Computed values

crystal; theory; remark; Cu_Si defect formation energy with chemical potentials from solid Cu and solid Si [eV]
one copper atom incorporated on the silicon sublattice of Ti₅Si₃ at 5.1 Å below the Si/Ti-terminated (0001) face; rev-vdW-DF2; this method missed its lab check on pure metals; 2.12